{"formula": "SiGe", "sg": "I-4m2", "case": "-0.8% biaxial strain in the (001) plane", "xc": "GFN1-xTB (tight binding)", "mean atomic volume [Å3/atom]": 22.9}